At the DFT-PBE level, Ba₂RuSnO₆ (P4/mmm) shows a net magnetization of 0.2 Bohr magnetons per atom.
At the rev-vdW-DF2 level, FeZnTe₂ (P-4m2) ((001) in-plane biaxial strain of +3.6%) (remark: doubtful) shows a N(E) within ~0.4 eV of EF of 0.797 states/eV per atom.
According to SevenNet-l3i5 (machine-learned potential), Ru2NiAl3 (Cmmm) (+1.5% biaxial strain in the (001) plane) has an E_strained − E_unstrained of 5.035 meV/atom and an average in-plane normal stress (+ tensile, − compressive) of 4.002 GPa.
According to DFT-r2SCAN, a 2D sheet of ZrSnS₄ (in the ZrSnSe₄ lattice) has an IP of 7.0 eV.
At the HSE06@PBE level, Ag₆BiSbSe₆ (R3) (shear strain of +1.5% between the [11-20] and [1-100] directions) shows a theoretical bandgap energy of 1.4 eV.
At the WC level, Li2CdNb2O7 (I4/mmm) (on the lattice of Li2SrNb2O7) (remark: doubtful) shows a harmonic average of the effective mass of holes over crystal directions of 2.229 m_e.
At the DFT (LDA) level, Al₄C₂Ge (R3m) shows a N(E) within ~0.2 eV of EF of 0.282 states/eV per atom.
At the DFT-PBEsol level, Cu₃In₂AlO₆ (P-3m1) ((10-10) in-plane biaxial strain of +0.5%) shows a lattice parameter c of 17.42 Å, a density of 6.027 g/cm³, a mean nearest-neighbour distance of 1.906 Å, a minimum distance from O to its nearest neighbors of 1.839 Å, a longest O–X distance (X = first-shell neighbor) of 2.029 Å and a strain component in the direction normal to (10-10) of -0.530 %.